crystal  case  functional  remark  result
BuPO3H2 adsorbed on dried amorphous SiO2, with strained, exposed Si and 1.4 free OH per nm²  non-dissociative adsorption, θ = 0.69 nm⁻²  RPBE-D3//r2SCAN+rVV10  the same calculation in r2SCAN+rVV10 missed its lab check; one small patch, and a learned potential made the glass; the surface is metastable, as it has a lower form; at best metastable, as a reacted form is lower in r2SCAN+rVV10  adsorption energy (negative if bound) -2.09 eV
NH₃ on Si(111) terminated by one OH group per surface Si atom  non-dissociative adsorption, θ = 0.87 nm⁻²  rev-vdW-DF2//r2SCAN+rVV10  not checked against measurements; an idealized termination  adsorption energy (negative if bound) -0.73 eV
SnMe4 adsorbed on hydroxylated α-Al2O3(0001), with 15.3 bridging OH per nm²  non-dissociative adsorption, θ = 0.73 nm⁻²  RPBE-D3//r2SCAN+rVV10  not checked against measurements  adsorption energy (negative if bound) -0.59 eV
adsorbed BH₃ on Mo(110) with preadsorbed Cl at 8.9 atoms/nm²  surface cell area 1.12 nm²  r2SCAN+rVV10//rev-vdW-DF2  the same calculation in rev-vdW-DF2 missed its lab check on clean surfaces; the layer rearranges into a higher form than its reference, and a lower one may exist  adsorption energy (negative if bound) -1.46 eV; change in adsorption energy from the clean surface (positive if weaker) 1.72 eV
GaEt3 adsorbed on amorphous HfO2 with 6.7 OH per nm²  non-dissociative adsorption, θ = 0.84 nm⁻²  ωB97M-V//r2SCAN+rVV10  not checked against measurements; one small patch, and a learned potential made the glass  adsorption energy (negative if bound) -1.47 eV
thiophene adsorbed on Ru(0001), with a full layer of H in fcc hollows  non-dissociative adsorption, θ = 0.99 nm⁻²  vdW-DF2  not checked against measurements  adsorption energy (negative if bound) -0.41 eV